Relaxed structures from a DFT study of interstitial H near the interface of orthorhombic Hf0.5Zr0.5O2(100) on amorphous Al2O3

They can include metastable forms and reference structures, such as a clean host or a free molecule. Learned potentials proposed many of the starting structures, and made any amorphous part.

A periodic cell (Al108HHf50O362Zr50, charge +1), relaxed in HSE06:
571
Lattice="11.3553 11.343 0 -11.2586 11.343 0 0 0 24.4208" pbc="T T T"
O 7.17 15.358 0.044
O -7.691 8.191 0.118
O 3.512 8.214 0.085
O -3.815 8.757 0.127
O -6.819 10.768 0.091
O 4.497 10.781 0.064
O -5.065 12.894 0.131
O 6.24 13.01 0.063
O -6.471 15.945 0.132
O 1.403 3.43 0.15
O -2.667 6.147 0.17
O 5.991 7.328 0.182
O 1.441 14.766 0.178
O 4.751 15.874 0.221
O -2.665 17.42 0.168
O -1.216 10.086 0.373
O -2.323 13.469 0.42
O -1.038 21.521 0.414
O -0.15 6.475 0.516
O 8.196 8.809 0.451
O -9.46 11.021 0.505
O 1.842 11.01 0.498
O 9.048 13.551 0.502
O -0.154 17.827 0.529
Zr 4.189 6.459 1.03
Zr -4.889 11.062 0.962
Zr 6.337 11.242 0.991
H 8.278 9.576 1.073
Zr -9.339 13.022 1.12
Zr 1.968 13.016 1.139
Zr -2.405 15.563 1.133
Zr 4.189 17.754 1.065
Zr -2.424 4.277 1.152
Zr -0.19 8.327 1.226
Zr -0.184 19.7 1.227
Hf 1.109 5.095 1.41
Hf 1.114 16.429 1.432
Hf -3.753 7.24 1.499
Hf -8.064 9.742 1.464
Hf 3.254 9.756 1.459
Hf -1.372 11.953 1.543
Hf 9.946 11.992 1.542
Hf -5.696 14.383 1.458
Hf 5.59 14.452 1.465
Hf -3.67 18.509 1.553
O -7.473 13.202 1.776
O 3.852 13.182 1.793
O 8.155 10.929 1.893
O -3.136 10.966 1.967
O -0.642 4.079 2.075
O 1.55 8.64 2.079
O -0.622 15.366 2.05
O 1.556 19.958 2.07
O 5.952 6.03 2.165
O -5.373 6.2 2.236
O -1.846 7.946 2.406
O 0.431 1.163 2.48
O 2.843 5.682 2.497
O -6.223 10.217 2.465
O 5.092 10.272 2.462
O 0.476 12.489 2.481
O -3.944 14.737 2.527
O 2.859 16.996 2.524
O 7.364 14.792 2.557
O -1.711 19.237 2.569
O -7.466 8.016 2.737
O 3.902 8.029 2.704
O -5.21 12.563 2.709
O 6.123 12.604 2.701
O 1.64 3.431 2.775
O -2.932 5.701 2.793
O 1.678 14.755 2.785
O -2.885 16.995 2.809
O -0.738 10.301 2.863
O -0.734 21.679 2.911
O 0.408 6.437 3.092
O 7.123 8.544 3.099
O -4.201 8.565 3.101
O -8.657 10.957 3.118
O 2.662 10.973 3.118
O 0.464 17.682 3.138
O -1.856 13.125 3.186
O 9.45 13.14 3.207
O -6.372 15.252 3.213
O 4.935 15.317 3.219
Zr -2.495 9.66 3.707
Zr -6.909 11.986 3.733
Zr 4.402 12.006 3.74
Zr -0.148 2.909 3.774
Zr 2.141 7.447 3.775
Zr 8.831 9.648 3.801
Zr -0.107 14.238 3.773
Zr 2.152 18.772 3.797
Zr -4.7 5.155 3.866
Zr -4.676 16.456 3.871
Hf 3.087 4.094 4.107
Hf -1.402 6.378 4.07
Hf -5.977 8.655 4.091
Hf 5.355 8.675 4.091
Hf -10.497 10.904 4.108
Hf 0.817 10.902 4.1
Hf -3.686 13.17 4.07
Hf 7.627 13.219 4.089
Hf 3.123 15.448 4.12
Hf -1.358 17.714 4.104
O -3.564 11.119 4.63
O 7.74 11.14 4.617
O -8.065 13.376 4.627
O 3.247 13.385 4.63
O -1.279 4.351 4.663
O -5.846 6.629 4.708
O 5.468 6.632 4.663
O 0.979 8.869 4.653
O -1.233 15.671 4.668
O 0.996 20.209 4.656
O 0.157 1.292 5.119
O 2.436 5.842 5.107
O -2.069 8.108 5.079
O -6.606 10.399 5.113
O 4.712 10.412 5.116
O 0.214 12.633 5.117
O 2.479 17.184 5.135
O -4.299 14.864 5.164
O 6.999 14.902 5.183
O -2.039 19.446 5.155
O 1.334 3.558 5.403
O -3.19 5.843 5.378
O -7.74 8.132 5.386
O 3.589 8.139 5.369
O -0.909 10.373 5.439
O -5.439 12.639 5.377
O 5.874 12.659 5.375
O 1.379 14.901 5.413
O -3.147 17.17 5.388
O 10.38 10.368 5.461
O -0.159 6.583 5.805
O -4.667 8.868 5.797
O 6.654 8.877 5.793
O -9.205 11.1 5.831
O 2.114 11.106 5.828
O -2.397 13.37 5.816
O 8.904 13.389 5.828
O -6.874 15.663 5.82
O 4.406 15.655 5.842
O -0.111 17.928 5.826
Zr -2.549 4.1 6.419
Zr 4.241 6.375 6.397
Zr -0.283 8.635 6.403
Zr -4.787 10.902 6.395
Zr 6.517 10.917 6.399
Zr -9.3 13.137 6.407
Zr 2.008 13.139 6.41
Zr -2.498 15.422 6.41
Zr 4.285 17.717 6.415
Zr -0.238 19.978 6.435
Hf 0.975 5.153 6.723
Hf -3.533 7.43 6.714
Hf -8.039 9.704 6.747
Hf 3.269 9.707 6.745
Hf -1.268 11.96 6.725
Hf 10.033 11.972 6.735
Hf -5.756 14.219 6.742
Hf 1.023 16.49 6.737
Hf -3.48 18.765 6.73
Hf 5.547 14.232 6.752
O 6.083 6.274 7.247
O -0.715 4.002 7.305
O -5.216 6.274 7.256
O 1.548 8.604 7.3
O -2.983 10.835 7.314
O 8.319 10.842 7.319
O -7.471 13.078 7.303
O 3.837 13.076 7.308
O -0.671 15.342 7.311
O 1.594 19.949 7.313
O 0.464 1.124 7.727
O 2.747 5.682 7.691
O 0.514 12.463 7.727
O -3.991 14.762 7.746
O 2.791 17.019 7.714
O -1.77 7.961 7.756
O -6.25 10.214 7.792
O 5.061 10.218 7.792
O 7.319 14.767 7.754
O -1.719 19.3 7.789
O -2.846 5.681 7.987
O -7.401 7.964 8.006
O 3.91 7.967 8.001
O -0.651 10.209 8.035
O -5.111 12.503 8.041
O 6.197 12.507 8.044
O -2.804 17.023 7.994
O -0.609 21.558 8.045
O 1.622 3.403 8.056
O 1.666 14.742 8.063
O 0.398 6.306 8.446
O -4.126 8.528 8.449
O 7.179 8.53 8.452
O -8.606 10.826 8.497
O 2.704 10.822 8.498
O -1.843 13.123 8.478
O 9.465 13.127 8.483
O -6.346 15.333 8.482
O 4.961 15.335 8.494
O 0.443 17.646 8.459
Zr -4.667 5.163 9.014
Zr 2.139 7.385 9.008
Zr -4.621 16.502 9.012
Zr 2.184 18.726 9.019
Zr -0.183 2.871 9.052
Zr -2.448 9.713 9.082
Zr 8.855 9.716 9.094
Zr -6.859 11.926 9.052
Zr 4.448 11.928 9.056
Zr -0.14 14.209 9.054
Hf -10.467 10.816 9.305
Hf 0.839 10.813 9.3
Hf 3.118 4 9.372
Hf -1.406 6.391 9.354
Hf -5.908 8.574 9.408
Hf 5.398 8.577 9.412
Hf -3.639 13.19 9.42
Hf 7.668 13.194 9.425
Hf 3.162 15.345 9.379
Hf -1.362 17.734 9.366
O -5.915 6.538 9.831
O 5.398 6.54 9.831
O 0.957 8.811 9.923
O 0.999 20.156 9.929
O -1.213 4.371 10.003
O -3.577 11.17 9.977
O 7.728 11.174 9.987
O -8.045 13.312 9.95
O 3.262 13.311 9.955
O -1.169 15.71 10.007
O 2.476 5.735 10.232
O 2.516 17.076 10.244
O 0.215 1.198 10.293
O 0.262 12.535 10.295
O -4.21 14.934 10.335
O 7.1 14.938 10.335
O -1.992 8.117 10.41
O -1.949 19.463 10.425
O -3.223 5.885 10.544
O -6.552 10.334 10.505
O 4.758 10.337 10.513
O -0.981 10.432 10.63
O 10.319 10.438 10.639
O -3.178 17.227 10.553
O 1.323 3.483 10.725
O -7.768 8.06 10.666
O 3.546 8.062 10.669
O -5.506 12.691 10.724
O 5.801 12.695 10.731
O 1.369 14.823 10.73
O -4.514 8.898 11.005
O 6.794 8.9 11.011
O -0.167 6.615 11.174
O -9.186 10.928 11.193
O 2.125 10.924 11.2
O -2.356 13.364 11.165
O 8.952 13.367 11.167
O -6.878 15.578 11.229
O 4.422 15.576 11.238
O -0.127 17.956 11.185
Zr -9.383 12.903 11.534
Zr 1.923 12.898 11.536
Zr 4.111 6.276 11.641
Zr -0.235 8.754 11.647
Zr 4.152 17.619 11.643
Zr -2.681 4.157 11.656
Zr -4.786 10.859 11.703
Zr 6.52 10.861 11.712
Zr -2.63 15.499 11.657
Zr -0.193 20.1 11.653
Hf 0.799 5.053 11.895
Hf 0.844 16.392 11.902
Hf -3.428 7.414 11.957
Hf -3.38 18.758 11.969
Hf -7.916 9.537 12.116
Hf 3.4 9.536 12.126
Hf -1.249 11.95 12.177
Hf 10.055 11.954 12.186
Hf -5.935 14.07 12.235
Hf 5.361 14.066 12.245
O -5.403 6.843 12.337
O 5.908 6.84 12.349
O -0.856 4.128 12.66
O 2.358 5.925 12.731
O -2.861 10.675 12.696
O 8.439 10.688 12.725
O -0.811 15.461 12.665
O 2.403 17.267 12.736
O 1.514 8.536 12.792
O -7.849 13.324 12.77
O 3.449 13.317 12.781
O 1.554 19.877 12.79
O 0.382 1.647 12.929
O 0.43 12.983 12.93
O -4.159 14.725 12.971
O 7.143 14.715 12.964
O -2.998 5.702 13.095
O -1.629 8.078 13.114
O -0.184 10.348 13.11
O -2.938 17.046 13.105
O -1.582 19.432 13.126
O -0.138 21.697 13.113
O -6.106 9.791 13.177
O 5.213 9.783 13.193
O 6.14 12.247 13.229
O -5.15 12.253 13.218
O -7.494 7.704 13.433
O 3.821 7.699 13.44
O -3.917 8.249 13.826
O 7.391 8.256 13.837
O -1.886 1.974 13.911
Al -0.348 2.984 13.949
O 1.36 3.876 13.918
Al -5.68 7.801 13.886
Al 5.632 7.804 13.9
O -8.442 10.437 13.9
O 2.88 10.43 13.916
O -1.838 13.309 13.913
O 1.401 15.22 13.916
Al 2.113 7.159 14.05
Al -0.299 14.316 13.955
Al 2.153 18.503 14.049
Al -2.632 9.502 14.065
Al 8.665 9.51 14.092
O -6.851 15.143 14.142
Al 2.883 2.906 14.197
Al 1.206 9.908 14.194
Al 2.919 14.245 14.205
O 4.446 15.136 14.152
Al 1.245 21.254 14.197
Al -3.346 14.064 14.371
Al 7.954 14.061 14.368
O 0.312 6.373 14.465
O 0.351 17.71 14.465
Al -3.635 5.737 14.741
Al -1.136 7.347 14.726
Al -3.574 17.066 14.747
Al -1.082 18.704 14.729
O -5.387 6.078 14.788
O 5.936 6.076 14.803
Al -4.867 11.672 14.849
Al 6.435 11.664 14.858
Al -7.099 9.938 15.004
Al 4.211 9.933 15.035
Al 4.475 5.174 15.204
O -3.533 10.547 15.239
Al 4.513 16.517 15.206
O 1.589 8.419 15.293
O 7.769 10.547 15.282
O 1.614 19.765 15.288
O -3.231 4.136 15.416
Al 0.957 4.965 15.406
O 2.76 5.815 15.365
O -1.276 9.042 15.384
O -3.165 15.47 15.441
Al 0.997 16.305 15.41
O 2.794 17.16 15.365
O -1.234 20.397 15.399
O -6.038 8.521 15.484
O 5.274 8.513 15.511
O 7.036 13.148 15.511
O -4.279 13.16 15.509
O -0.514 3.874 15.59
O -10.541 10.972 15.638
O 0.783 10.962 15.635
O -8.921 13.444 15.557
O 2.353 13.452 15.565
O -0.461 15.199 15.602
O -2.39 6.591 15.725
O -2.34 17.945 15.725
O -6.256 11.311 15.804
O 5.063 11.302 15.837
O -8.082 9.924 16.52
Al -9.607 12.239 16.506
Al 1.684 12.24 16.52
Al -0.292 9.949 16.572
O 3.245 9.913 16.558
Al -0.262 21.312 16.585
Al -1.953 3.989 16.655
Al -1.886 15.29 16.688
Al -3.093 10.282 16.924
Al 2.23 19.984 16.949
O 4.451 4.886 16.958
Al -5.195 8.138 16.99
Al 6.116 8.134 17.023
Al 2.202 8.624 16.956
Al 8.191 10.3 16.979
O 4.482 16.241 16.96
O 1.161 5.231 17.223
Al -3.94 13.313 17.207
Al 7.36 13.326 17.209
O 1.192 16.59 17.228
O -2.244 2.327 17.278
O -3.46 8.616 17.309
O 7.855 8.615 17.333
O -2.195 13.639 17.326
O -4.668 6.453 17.423
O -1.501 10.875 17.407
O 9.797 10.903 17.45
Al 2.918 5.656 17.479
Al -6.983 10.979 17.485
Al 4.333 10.978 17.525
Al 2.953 17.014 17.474
O -4.6 17.787 17.451
Al -2.693 18.207 17.61
O 0.458 1.385 17.742
Al -2.762 6.874 17.657
O -3.988 11.601 17.712
O 3.084 7.375 17.79
O 0.704 9.154 17.806
O 7.336 11.634 17.79
O 0.487 12.696 17.764
O 3.112 18.733 17.774
O 0.733 20.508 17.811
O -5.974 9.401 17.92
O -8.483 11.967 17.855
O 2.836 11.986 17.856
O 6.477 14.559 17.927
Al -5.32 16.186 17.918
Al 5.977 16.202 17.913
O -2.345 5.076 17.987
O 5.355 9.393 17.977
O -4.826 14.531 17.971
O -2.278 16.419 17.992
Al 10.15 12.548 18.196
O -0.994 7.141 18.253
Al -1.179 12.474 18.276
O -0.969 18.501 18.275
Al 0.202 5.847 18.591
Al 0.241 17.21 18.601
O -6.221 11.583 19.016
O 5.097 11.588 19.056
Al -9.642 12.425 19.164
Al 1.677 12.455 19.164
O 3.092 5.338 19.301
Al 0.019 8.325 19.294
O 3.137 16.711 19.301
Al 0.046 19.688 19.315
Al -4.366 11.399 19.418
O 1.193 6.995 19.489
Al 6.938 11.433 19.514
O 1.232 18.363 19.494
Al -6.322 9.236 19.609
O 1.65 2.838 19.741
O -3.346 6.814 19.727
Al 5.006 9.215 19.671
O 1.72 14.218 19.731
O -5.44 16.24 19.688
O 5.891 16.3 19.677
Al 3.083 18.604 19.749
O -1.142 2.099 19.767
O -0.481 4.729 19.765
Al 3.03 7.244 19.767
O -8.104 9.213 19.839
O -1.039 13.486 19.782
O -0.427 16.108 19.798
O -3.34 18.101 19.843
O -6.341 7.495 19.874
O 4.978 7.463 19.918
O 3.218 9.204 19.868
O -2.402 11.524 19.893
Al -2.289 5.143 19.954
O -10.813 11.185 19.973
O 0.525 11.189 19.964
Al -2.241 16.478 19.983
O -1.495 8.894 20.137
O 8.786 11.505 20.067
Al 3.041 3.863 20.228
Al 3.096 15.247 20.241
O -1.484 20.227 20.18
O -3.201 3.697 20.315
Al -5.023 6.479 20.344
O -4.4 12.909 20.293
O -6.829 14.136 20.277
O 4.484 14.188 20.32
O -3.154 15.028 20.295
Al 0.054 3.196 20.396
Al 6.245 6.391 20.388
O -4.872 9.997 20.351
O 6.435 10.006 20.443
Al -6.861 12.389 20.431
Al 4.462 12.437 20.448
O 6.827 12.974 20.389
Al -4.981 14.623 20.354
Al 0.137 14.576 20.415
O -8.539 11.887 20.505
O 2.784 11.915 20.502
Al 6.307 14.732 20.456
Al -1.04 10.573 20.65
Al -2.636 13.313 20.601
Al 8.623 13.312 20.647
Al -9.275 10.244 20.741
Al 2.026 10.265 20.719
Al 10.224 10.584 20.669
O 0.796 8.953 20.959
O 0.837 20.304 20.969
Al -2.422 7.7 21.148
Al -2.371 18.994 21.216
O -2.002 5.998 21.566
O -1.972 17.286 21.634
O 2.968 7.188 21.796
O 3.052 18.549 21.821
O 2.515 4.29 21.927
O -6.279 11.636 21.949
O 2.576 15.663 21.942
O 4.989 11.674 21.99
O 0.188 2.779 22.11
O -4.909 6.302 22.085
O -3.566 8.732 22.058
Al -4.992 10.318 22.097
O 0.287 14.13 22.122
O 7.668 8.524 22.208
Al 6.197 10.333 22.174
O -5.003 14.606 22.205
O -5.119 17.455 22.19
O 6.26 14.923 22.272
Al 0.256 8.11 22.397
O 5.146 8.897 22.447
O -8.546 10.12 22.417
O 2.687 10.162 22.416
O -1.02 10.575 22.403
O 10.255 10.592 22.427
O -2.454 13.356 22.358
O 8.756 13.417 22.421
Al 0.356 19.441 22.409
O 0.453 6.349 22.451
O 0.514 17.68 22.461
Al 2.114 5.893 22.648
O -6.025 8.922 22.554
Al 2.182 17.259 22.663
Al -7.729 8.58 22.811
Al 3.439 8.594 22.791
Al 1.767 2.982 22.899
O -1.45 7.994 22.897
Al 1.846 14.363 22.929
O -1.358 19.35 22.855
Al 6.328 7.697 22.975
Al -4.732 7.821 23.121
Al -7.623 11.491 23.118
Al 3.624 11.508 23.128
Al -5.249 15.986 23.245
Al -1.256 6.015 23.289
Al -1.192 17.322 23.32
Al -1.134 2.491 23.423
Al -2.46 9.61 23.398
Al 8.921 9.582 23.365
O -3.869 10.928 23.355
O -8.525 12.965 23.377
O 2.778 12.991 23.415
Al -3.868 13.648 23.433
Al -1.045 13.804 23.395
Al 7.314 13.921 23.367
Al 6.1 16.377 23.405
O 7.344 10.727 23.467
O -1.284 4.244 23.778
O 0.809 8.94 23.817
Al 0.258 10.685 23.802
O -1.211 15.546 23.798
O 0.879 20.293 23.82
Al 0.363 22.058 23.822
O -0.129 1.146 24.216
O -0.1 12.446 24.232
O 2.463 5.838 24.367
O -5.375 6.723 24.35
O -4.124 15.215 24.386
O 2.464 17.197 24.393
